Calculated properties

Q: What does PBEsol ΔSCF on r2SCAN+rVV10 geometries give for a surface Rh atom (bonded to 9 Rh, and to Cl and Ta of the adsorbate; 0.2 Å above the adsorbate-free surface's top heavy atom; one of 2 alike) beside intact adsorbed TaCl5 on bare Rh(111) (coverage 1.01 per nm²) (remark: its lab check passed, but had no case like this)?
A: The binding energy of the Rh 3d5/2 photoemission line (zero at the Fermi level, calibrated using one measured line) is 307.01 eV and the rhodium 3d5/2 core-electron binding energy shift (ΔCEBE) from the same level in the substrate is -0.21 eV.